Compound  System  Method  Remark  Effective coordination number (ECN) of antimony  max. Sb displacement from ideal site [Å]  max. O displacement from ideal site [Å]
rutile TiO2 with 4 Sb_Ti + 1 V_Ti per 12 f.u.  Pmm2 symmetry, lowest in energy of the configurations tested, relaxed at zero stress  r2SCAN+rVV10  not checked against measurements; the rutile cell can't hold a distortion that may lower it  5.9  0.11  0.22